First-principles data

DFT-r2SCAN predicts that La2O2Te (space group I4/mmm) (+1.5% [110] uniaxial strain) has a ΔE vs. the undeformed cell of 1.892 meV per atom and a uniaxial stress σ (positive in tension) of 1.877 GPa.
DFT-HSE06 gives Pb4Br4I3Cl (space group Cm) (remark: doubtful: it includes the strain energy of another functional's geometry) a formation energy per atom of -0.97 eV atom⁻¹.
DFT (LDA) gives MgLa2SiO6 (space group I4/m) ((001) plane strained biaxially by +2.4%, remaining dimensions unchanged) a calculated direct band gap of 3.632 eV.
DFT-PBEsol predicts that Ba2LuSbO6 (space group Fm-3m) has an average volume per atom of 14.5 Å³ per atom.
DFT-HSE06 gives Ga2S2Te (space group I41md) an average volume per atom of 26.2 Å³ per atom.
HISS predicts that HfZrSi (hafnium zirconium silicide) (space group P4/nmm) has an average volume per atom of 19.2 Å³ per atom.
DFT-r2SCAN predicts that Fe3RuPt4 (space group I4/mmm) (remark: not the ground state) has a DOS near EF (about ±0.4 eV) of 0.600 states/eV per atom, a near-EF spin polarization of -7.86 %, a G_Hill of 111.5 GPa, a polycrystalline Young's modulus (Hill) of 288.7 GPa, a highest phonon frequency at q = 0 for the cell used in the calculation of 239.0 1/cm and a maximum local spin moment of 3.317 Bohr magnetons.
DFT-r2SCAN gives Al4PAs2Sb (space group P-42m) a formation energy per atom of -0.53 eV atom⁻¹.
HSE03 gives intermetallic BaLaZn3In (space group P3m1) a lowest zone-center optical phonon frequency (negative if imaginary) of 41.31 1/cm.
DFT (LDA) predicts that K2CaH3F (space group Immm) (-1% biaxial strain in the (001) plane) has a ΔE vs. the undeformed cell of 0.893 meV per atom and a ⟨σ∥⟩ (tension positive) of -0.844 GPa.
SCAN gives CuAl3As2Se2 (space group P-4m2) a calculated direct band gap of 1.363 eV.
DFT-r2SCAN gives Cd3HgS2Se2 (space group R3m) a formation energy per atom of -0.64 eV atom⁻¹.